Computed values

Q: What does LAK + Boltzmann transport give for C1-structure NiSi2(111) with Si termination and one Ta adatom per simulation cell (cut with its top layer 0.78 Å above the next (Ni) layer, 151 Å² surface cell) (remark: the same calculation in r2SCAN missed its lab check on pure metals)?
A: The diffuseness 1 - p of electron scattering (share of drift momentum lost, 0 if specular) is 0.636, the added resistivity times thickness per surface of a thick film is 19.92 μΩ cm nm, the diffuse-scattering cross-section per defect is 18.9 Å² and the rise in resistivity times thickness over the clean surface's, scaled to one defect per nm² is 5.92 μΩ cm nm.

Task: estimate the LAK + Boltzmann transport result for CsCl-type IrAl(110) with an ordered adlayer of one H atom per primitive surface cell (primitive surface cell) (remark: the same calculation in r2SCAN missed its lab check on pure metals; the layer's order was imposed; the layer has no moiré or disorder to scatter from).
Answer: diffuseness 1 - p of electron scattering (share of drift momentum lost, 0 if specular) 0.295, added resistivity times thickness per surface of a thick film (averaged over current directions) 14.42 μΩ cm nm, added resistivity times thickness per surface of a thick film (current along [001]) 1.84 μΩ cm nm and added resistivity times thickness per surface of a thick film (current along [1-10]) 26.87 μΩ cm nm

Task: estimate the LAK + Boltzmann transport result for C/PtAl2(110) (fluorite structure, 1 adatom/cell) (148 Å² surface cell) (remark: the same calculation in r2SCAN missed its lab check on pure metals).
Answer: diffuseness 1 - p of electron scattering (share of drift momentum lost, 0 if specular) 0.638, added resistivity times thickness per surface of a thick film (averaged over current directions) 9.30 μΩ cm nm, added resistivity times thickness per surface of a thick film (current along [1-10]) 9.16 μΩ cm nm, added resistivity times thickness per surface of a thick film (current along [001]) 9.43 μΩ cm nm, diffuse-scattering cross-section per defect 41.9 Å² and rise in resistivity times thickness over the clean surface's, scaled to one defect per nm² 6.10 μΩ cm nm

Q: What does LAK + Boltzmann transport give for Al/Mo-terminated A15 Mo3Al(100) with a flat, clean surface (primitive surface cell) (remark: the same calculation in r2SCAN missed its lab check on pure metals)?
A: The diffuseness 1 - p of electron scattering (share of drift momentum lost, 0 if specular) is 0.079, the added resistivity times thickness per surface of a thick film (averaged over current directions) is 2.71 μΩ cm nm, the added resistivity times thickness per surface of a thick film (current along the less resistive of two perpendicular surface axes) is 2.63 μΩ cm nm, the added resistivity times thickness per surface of a thick film (current along the more resistive of two perpendicular surface axes) is 2.78 μΩ cm nm, the diffuseness 1 - p of electron scattering (share of drift momentum lost, 0 if specular) (before relaxation) is 0.075 and the added resistivity times thickness per surface of a thick film (if it were fully diffuse) is 34.14 μΩ cm nm.

Q: What does r²SCAN + Boltzmann transport give for face-centered cubic Ir(111) with randomly deposited, annealed H at an areal density of 7.8 atoms/nm² (mean of 2 samples, 102 Å² surface cell) (remark: this method missed its lab check)?
A: The diffuseness 1 - p of electron scattering (share of drift momentum lost, 0 if specular) is 0.790 and the added resistivity times thickness per surface of a thick film is 4.63 μΩ cm nm.

Task: estimate the LAK + Boltzmann transport result for one fluorine atom per cell adsorbed on CsCl-type NiAl(110) (93 Å² surface cell) (remark: the same calculation in r2SCAN missed its lab check on pure metals).
Answer: diffuseness 1 - p of electron scattering (share of drift momentum lost, 0 if specular) 0.282, added resistivity times thickness per surface of a thick film (averaged over current directions) 3.93 μΩ cm nm, added resistivity times thickness per surface of a thick film (current along [001]) 2.97 μΩ cm nm, added resistivity times thickness per surface of a thick film (current along [1-10]) 4.88 μΩ cm nm, diffuse-scattering cross-section per defect 5.2 Å² and rise in resistivity times thickness over the clean surface's, scaled to one defect per nm² 0.73 μΩ cm nm

Task: estimate the LAK + Boltzmann transport result for Pmmn Cu3Al(100) with a flat, clean surface (92 Å² surface cell, with the a axis shorter than b) (remark: the same calculation in r2SCAN missed its lab check on pure metals).
Answer: diffuseness 1 - p of electron scattering (share of drift momentum lost, 0 if specular) 0.104, added resistivity times thickness per surface of a thick film (averaged over current directions) 1.83 μΩ cm nm, added resistivity times thickness per surface of a thick film (current along [001]) 1.45 μΩ cm nm, added resistivity times thickness per surface of a thick film (current along [010]) 2.22 μΩ cm nm, diffuseness 1 - p of electron scattering (share of drift momentum lost, 0 if specular) (before relaxation) 0.103 and added resistivity times thickness per surface of a thick film (if it were fully diffuse) 17.66 μΩ cm nm

Q: What does PBEsol + Boltzmann transport give for flat, uncovered (010) face of HfAl in the CrB structure, ending in a layer of Hf atoms (cut with its top layer 1.00 Å above the next (Al) layer, primitive surface cell) (remark: the same calculation in r2SCAN missed its lab check on pure metals)?
A: The diffuseness 1 - p of electron scattering (share of drift momentum lost, 0 if specular) is 0.083, the added resistivity times thickness per surface of a thick film (averaged over current directions) is 1.62 μΩ cm nm, the added resistivity times thickness per surface of a thick film (current along [100]) is 0.40 μΩ cm nm, the added resistivity times thickness per surface of a thick film (current along [001]) is 2.83 μΩ cm nm, the diffuseness 1 - p of electron scattering (share of drift momentum lost, 0 if specular) (before relaxation) is 0.059 and the added resistivity times thickness per surface of a thick film (if it were fully diffuse) is 19.50 μΩ cm nm.

Task: estimate the LAK + Boltzmann transport result for Si-terminated fluorite CoSi2(111) roughened by a half-monolayer strip of its own atoms between two straight steps (cut with its top layer 0.77 Å above the next (Co) layer, steps about 13.0 Å apart, 98 Å² surface cell) (remark: the same calculation in r2SCAN missed its lab check on pure metals).
Answer: diffuseness 1 - p of electron scattering (share of drift momentum lost, 0 if specular) 0.543, added resistivity times thickness per surface of a thick film (averaged over current directions) 10.35 μΩ cm nm, added resistivity times thickness per surface of a thick film (current along [10-1], parallel to the steps) 5.07 μΩ cm nm and added resistivity times thickness per surface of a thick film (current along [1-21], across the steps) 15.61 μΩ cm nm

Task: estimate the r²SCAN + Boltzmann transport result for D513 Cu2Al3(11-20) with one adsorbed N atom per cell (142 Å² surface cell) (remark: this method missed its lab check on pure metals; a wider cell would probably scatter more).
Answer: diffuseness 1 - p of electron scattering (share of drift momentum lost, 0 if specular) 0.607, added resistivity times thickness per surface of a thick film (averaged over current directions) 17.26 μΩ cm nm, added resistivity times thickness per surface of a thick film (current along [0001]) 21.37 μΩ cm nm, added resistivity times thickness per surface of a thick film (current along [1-100]) 13.12 μΩ cm nm, diffuse-scattering cross-section per defect 42.8 Å² and rise in resistivity times thickness over the clean surface's, scaled to one defect per nm² 12.16 μΩ cm nm

Task: estimate the LAK + Boltzmann transport result for ideal flat Al-terminated Al5Mo(0001) surface of the R-3c phase, free of adsorbates (primitive surface cell) (remark: the same calculation in r2SCAN missed its lab check on pure metals).
Answer: diffuseness 1 - p of electron scattering (share of drift momentum lost, 0 if specular) 0.432, added resistivity times thickness per surface of a thick film 20.44 μΩ cm nm, diffuseness 1 - p of electron scattering (share of drift momentum lost, 0 if specular) (before relaxation) 0.447 and added resistivity times thickness per surface of a thick film (if it were fully diffuse) 47.32 μΩ cm nm

Task: estimate the r²SCAN + Boltzmann transport result for hcp Ru(10-10) with one adsorbed Ru atom per cell (cut with its top layer 0.78 Å above the next, 92 Å² surface cell) (remark: this method missed its lab check).
Answer: diffuseness 1 - p of electron scattering (share of drift momentum lost, 0 if specular) 0.666, added resistivity times thickness per surface of a thick film (averaged over current directions) 4.50 μΩ cm nm, added resistivity times thickness per surface of a thick film (current along [1-210]) 5.57 μΩ cm nm, added resistivity times thickness per surface of a thick film (current along [0001]) 3.42 μΩ cm nm, diffuse-scattering cross-section per defect 19.5 Å² and rise in resistivity times thickness over the clean surface's, scaled to one defect per nm² 1.32 μΩ cm nm

Q: What does LAK + Boltzmann transport give for C54 TiSi2(001) roughened by 0.75 monolayer of its own atoms on random lattice sites (mean of 2 samples, 157 Å² surface cell, with a the shortest axis and c the longest) (remark: the same calculation in r2SCAN missed its lab check on pure metals; the bare face reconstructs in this cell)?
A: The diffuseness 1 - p of electron scattering (share of drift momentum lost, 0 if specular) is 0.809, the added resistivity times thickness per surface of a thick film (averaged over current directions) is 13.24 μΩ cm nm, the added resistivity times thickness per surface of a thick film (current along [100]) is 14.99 μΩ cm nm and the added resistivity times thickness per surface of a thick film (current along [010]) is 11.47 μΩ cm nm.

Q: What does PBEsol + SOC + Boltzmann transport give for I4/mmm Pt2Si(112) with one adsorbed C atom per cell (137 Å² surface cell) (remark: the same calculation in r2SCAN missed its lab check on pure metals)?
A: The diffuseness 1 - p of electron scattering (share of drift momentum lost, 0 if specular) is 0.840, the added resistivity times thickness per surface of a thick film (averaged over current directions) is 26.16 μΩ cm nm, the added resistivity times thickness per surface of a thick film (current along [11-1]) is 22.45 μΩ cm nm, the added resistivity times thickness per surface of a thick film (current along [1-10]) is 29.88 μΩ cm nm, the diffuse-scattering cross-section per defect is 3.7 Å² and the rise in resistivity times thickness over the clean surface's, scaled to one defect per nm² is 1.15 μΩ cm nm.

Q: What does r²SCAN + Boltzmann transport give for flat, uncovered (101) face of Ta2Si in the CuAl2 structure, ending in a layer of Ta atoms (cut with its top layer 0.34 Å above the next (Si) layer, primitive surface cell) (remark: this method missed its lab check on pure metals)?
A: The diffuseness 1 - p of electron scattering (share of drift momentum lost, 0 if specular) is 0.798, the added resistivity times thickness per surface of a thick film (averaged over current directions) is 25.90 μΩ cm nm, the added resistivity times thickness per surface of a thick film (current along [010]) is 26.28 μΩ cm nm, the added resistivity times thickness per surface of a thick film (current along [10-1]) is 25.52 μΩ cm nm, the diffuseness 1 - p of electron scattering (share of drift momentum lost, 0 if specular) (before relaxation) is 0.820 and the added resistivity times thickness per surface of a thick film (if it were fully diffuse) is 32.45 μΩ cm nm.

Q: What does r²SCAN + Boltzmann transport give for fcc Cu(100) coated with a thin Al film made by melt-and-quench (layer of 26 atoms per nm², mean of 2 samples, 102 Å² surface cell) (remark: this method missed its lab check; a learned potential made the layer; so thin a layer can crystallize, which makes the result depend on the cell)?
A: The diffuseness 1 - p of electron scattering (share of drift momentum lost, 0 if specular) is 0.387 and the added resistivity times thickness per surface of a thick film is 4.42 μΩ cm nm.

Q: What does LAK + Boltzmann transport give for bcc W(110) with one adsorbed W atom per cell (114 Å² surface cell) (remark: the same calculation in r2SCAN missed its lab check)?
A: The diffuseness 1 - p of electron scattering (share of drift momentum lost, 0 if specular) is 0.368, the added resistivity times thickness per surface of a thick film (averaged over current directions) is 6.00 μΩ cm nm, the added resistivity times thickness per surface of a thick film (current along [001]) is 7.77 μΩ cm nm, the added resistivity times thickness per surface of a thick film (current along [1-10]) is 4.23 μΩ cm nm, the diffuse-scattering cross-section per defect is 38.6 Å² and the rise in resistivity times thickness over the clean surface's, scaled to one defect per nm² is 6.30 μΩ cm nm.

Task: estimate the PBEsol + Boltzmann transport result for flat, uncovered (11-20) face of Pd2Si in the Fe2P structure, ending in a layer of Pd atoms (cut with its top layer 0.69 Å above the next (Si) layer, primitive surface cell) (remark: the same calculation in r2SCAN missed its lab check on pure metals).
Answer: diffuseness 1 - p of electron scattering (share of drift momentum lost, 0 if specular) 0.251, added resistivity times thickness per surface of a thick film (averaged over current directions) 8.34 μΩ cm nm, added resistivity times thickness per surface of a thick film (current along [0001]) 6.49 μΩ cm nm, added resistivity times thickness per surface of a thick film (current along [1-100]) 10.19 μΩ cm nm, diffuseness 1 - p of electron scattering (share of drift momentum lost, 0 if specular) (before relaxation) 0.258 and added resistivity times thickness per surface of a thick film (if it were fully diffuse) 33.28 μΩ cm nm

Q: What does PBEsol + SOC + Boltzmann transport give for fluorite AuAl2(110) with one adsorbed F atom per cell (153 Å² surface cell) (remark: the same calculation in r2SCAN missed its lab check on pure metals; the bare face reconstructs in this cell)?
A: The diffuseness 1 - p of electron scattering (share of drift momentum lost, 0 if specular) is 0.381, the added resistivity times thickness per surface of a thick film (averaged over current directions) is 7.59 μΩ cm nm, the added resistivity times thickness per surface of a thick film (current along [1-10]) is 6.18 μΩ cm nm, the added resistivity times thickness per surface of a thick film (current along [001]) is 9.07 μΩ cm nm, the diffuse-scattering cross-section per defect is 16.7 Å² and the rise in resistivity times thickness over the clean surface's, scaled to one defect per nm² is 3.34 μΩ cm nm.

Q: What does r²SCAN + Boltzmann transport give for flat, uncovered (101) face of Ru2Al3 in the Os2Al3 structure, ending in a layer of Al atoms (cut with its top layer 0.60 Å above the next (Ru) layer, primitive surface cell) (remark: this method missed its lab check on pure metals)?
A: The diffuseness 1 - p of electron scattering (share of drift momentum lost, 0 if specular) is 0.902, the added resistivity times thickness per surface of a thick film (averaged over current directions) is 40.46 μΩ cm nm, the added resistivity times thickness per surface of a thick film (current along [010]) is 5.02 μΩ cm nm, the added resistivity times thickness per surface of a thick film (current along [10-1]) is 75.85 μΩ cm nm, the diffuseness 1 - p of electron scattering (share of drift momentum lost, 0 if specular) (before relaxation) is 0.872 and the added resistivity times thickness per surface of a thick film (if it were fully diffuse) is 44.86 μΩ cm nm.

Q: What does r²SCAN + Boltzmann transport give for step-free, uncovered RuSi(110) surface (CsCl prototype) (96 Å² surface cell) (remark: this method missed its lab check on pure metals)?
A: The diffuseness 1 - p of electron scattering (share of drift momentum lost, 0 if specular) is 0.277, the added resistivity times thickness per surface of a thick film (averaged over current directions) is 9.09 μΩ cm nm, the added resistivity times thickness per surface of a thick film (current along [001]) is 4.47 μΩ cm nm, the added resistivity times thickness per surface of a thick film (current along [1-10]) is 13.91 μΩ cm nm, the diffuseness 1 - p of electron scattering (share of drift momentum lost, 0 if specular) (before relaxation) is 0.346 and the added resistivity times thickness per surface of a thick film (if it were fully diffuse) is 32.80 μΩ cm nm.

Task: estimate the PBEsol + Boltzmann transport result for the MnP-type RhSi(010) surface with a 0.5 ML homoepitaxial adlayer of randomly occupied lattice sites (mean of 2 samples, 142 Å² surface cell) (remark: the same calculation in r2SCAN missed its lab check on pure metals).
Answer: diffuseness 1 - p of electron scattering (share of drift momentum lost, 0 if specular) 0.831, added resistivity times thickness per surface of a thick film (averaged over current directions) 159.30 μΩ cm nm, added resistivity times thickness per surface of a thick film (current along [100]) 275.44 μΩ cm nm and added resistivity times thickness per surface of a thick film (current along [001]) 43.26 μΩ cm nm

Task: estimate the PBEsol + Boltzmann transport result for Al-terminated θ-CuAl2(100) with one adsorbed C atom per cell (cut with its top layer 1.09 Å above the next (Al) layer, 115 Å² surface cell) (remark: the same calculation in r2SCAN missed its lab check on pure metals; the bare face reconstructs in this cell; includes a change of the whole surface's reconstruction).
Answer: diffuseness 1 - p of electron scattering (share of drift momentum lost, 0 if specular) 0.671, added resistivity times thickness per surface of a thick film (averaged over current directions) 9.48 μΩ cm nm, added resistivity times thickness per surface of a thick film (current along [001]) 7.87 μΩ cm nm, added resistivity times thickness per surface of a thick film (current along [010]) 11.07 μΩ cm nm, diffuse-scattering cross-section per defect 23.7 Å² and rise in resistivity times thickness over the clean surface's, scaled to one defect per nm² 3.35 μΩ cm nm

Task: estimate the r²SCAN + Boltzmann transport result for TiN-capped ScAl(110) in the CsCl structure, thin cap generated by melt-quench (layer of 44 atoms per nm², mean of 2 samples, 128 Å² surface cell) (remark: this method missed its lab check on pure metals; a learned potential made the layer; the bare face reconstructs in this cell; so thin a layer can crystallize, which makes the result depend on the cell).
Answer: diffuseness 1 - p of electron scattering (share of drift momentum lost, 0 if specular) 0.489, added resistivity times thickness per surface of a thick film (averaged over current directions) 18.43 μΩ cm nm, added resistivity times thickness per surface of a thick film (current along [001]) 17.94 μΩ cm nm and added resistivity times thickness per surface of a thick film (current along [1-10]) 18.92 μΩ cm nm